r2SCAN gives rhombohedral lithium iridium selenide LiIrSe2 [R-3m, #166] (ε_biax = +3% in the (11-20) plane) a lowest Γ-point phonon frequency excluding acoustic modes (imaginary reported as negative) of -77.05 cm^-1. optB88-vdW gives hexagonal molybdenum phosphide MoP [P-6m2, #187] a lowest Γ-point phonon frequency excluding acoustic modes (imaginary reported as negative) of 380.9 cm^-1. LDA gives orthorhombic Ta-Nb-Ru compound TaNbRu3 [Cmcm, #63] a DOS within ~0.4 eV of EF of 0.726 states/eV per atom. When unstrained CdSe (phase not stated) is measured, the band gap is 1.74 eV (direct, approximate). HSE06 gives cubic cadmium selenide CdSe [Fm-3m, #225] (ε_biax = +1% in the (001) plane) (remark: doubtful) a calculated band gap Eg of 0.5 eV.